{"compound": "In₂AlGaO₆", "space_group": "Pm, monoclinic", "method": "PBE", "mean distance from Al to its 5 nearest neighbours [Å]": 1.897, "mean distance from Ga to its 5 nearest neighbours [Å]": 1.962}